| Crystal | Space group | Case | Functional | Result |
|---|---|---|---|---|
| Ac2HfN2Te2 | I4/mmm, no. 139 | - | HSE | E_form -1.75 eV per atom |
| GeSiCSn | I2_12_12_1, no. 24 | - | GGA-PBEsol | cell volume per atom 17.8 A^3/atom |
| Ni4AgSe8 | F-43m | +0.8% uniaxial strain along [111] | r²SCAN | density of states N(E) averaged over approximately E_F ± 0.4 eV 0.548 states/eV per atom; ΔE vs. the undeformed cell 0.239 meV per atom; σ_uniaxial (tensile > 0) 0.500 GPa |
| TaMo3S8 | Imm2, no. 44 | at 3 GPa | SCAN+rVV10 | density of states N(E) averaged over approximately E_F ± 0.4 eV 0.245 states/eV per atom |